DFT results

Formula; Symmetry; System; Theory; Result
BiBaF6; P42/mcm; -; HSE06 hybrid DFT; "maximum absolute local magnetic moment on Bi (atomic-sphere integration) 0.15 μ_B; maximum absolute local magnetic moment on F (atomic-sphere integration) 0.12 μ_B"
CsNaBiF6; P-31c; -; r2SCAN meta-GGA; me* 18.00 m_e
ZrAu2Zn8; Immm; 197Au Mössbauer spectrum; r2SCAN meta-GGA; "Mössbauer quadrupole splitting of gold -1.32 mm/s; main component Vzz of the EFG tensor at Au -12.3 ×10²¹ V/m²; Au quadrupolar asymmetry parameter ηQ 0.26"
PdIrNi4; P4/mmm; -; r²SCAN + SOC; "anisotropy constant K -4.66 MJ/m³; magnetic anisotropy energy (MAE) -0.42 meV per magnetic atom"
Mn2GaCr3Se8; R-3m; -; r²SCAN + SOC; "Mn orbital moment for magnetization along the c axis 0.013 μ_B; Cr orbital moment for magnetization along the c axis -0.003 μ_B; orbital moment per Mn atom (M ∥ a) 0.012 μ_B; orbital moment per Cr atom (M ∥ a) -0.003 μ_B"
CoMnAs; Pnma; -; r²SCAN + SOC; "m_orb(Mn) for M ∥ b 0.015 μ_B; m_orb(As) for M ∥ b 0.003 μ_B; orbital moment per Mn atom (M ∥ a) 0.018 μ_B; orbital moment per Co atom (M ∥ a) 0.037 μ_B; orbital moment per As atom (M ∥ a) 0.002 μ_B"
WNbBa2N5; Cmc21; -; r2SCAN meta-GGA; "one-dimensional rms displacement of Ba atoms at 298 K 0.091 Å; one-dimensional rms displacement of Nb atoms at 298 K 0.075 Å; one-dimensional rms displacement of W atoms at 298 K 0.067 Å; one-dimensional rms displacement of N atoms at 298 K 0.091 Å"
lithium niobate-type LiTaO3(11−20) covered by CuAu(101); -; -; r²SCAN+rVV10 with HSE06 band edges; φBn 1.45 eV
In2TeS2; I41md; -; r²SCAN+rVV10; "root-mean-square displacement of indium along the c axis at 298 K 0.135 Å; square root of the mean-square displacement (MSD) of In along an axis normal to c at 298 K 0.143 Å; root-mean-square displacement of tellurium along the c axis at 298 K 0.141 Å; square root of the mean-square displacement (MSD) of Te along an axis normal to c at 298 K 0.187 Å; root-mean-square displacement of sulfur along the c axis at 298 K 0.130 Å; square root of the mean-square displacement (MSD) of S along an axis normal to c at 298 K 0.137 Å"
Y6MgZn; I4/mmm; -; r2SCAN meta-GGA; Mg quadrupolar asymmetry parameter ηQ 0.00
Ga2HgSrCl8; R-3; -; r²SCAN+rVV10; "main component Vzz of the EFG tensor at Hg 0.61 ×10²¹ V/m²; Hg quadrupolar asymmetry parameter ηQ 0.00; size of the Hg NMR quadrupolar coupling CQ 5.75 MHz; max. NQR freq. (Hg) 2.88 MHz"
SrRuO3; P63/mmc; -; r2SCAN meta-GGA; "antiferromagnetic ordering temperature 293 K; max. magnon speed 23 km s⁻¹; smallest spin wave velocity 17 km s⁻¹"